WNi$_3$P$_{12}$ [R$\bar{3}$] by r²SCAN → elastic shear modulus 84 GPa, Young modulus 207 GPa
RbNb4O10 [P21/c] by r²SCAN → elastic shear modulus 21 GPa, Young modulus 54 GPa
Ta$_4$MoC$_5$ [I4/m] by r²SCAN → elastic shear modulus 215 GPa, Young modulus 532 GPa
Ti$_6$NiPd [Pm$\bar{3}$] by GGA-PBEsol → elastic shear modulus 46 GPa, Young modulus 126 GPa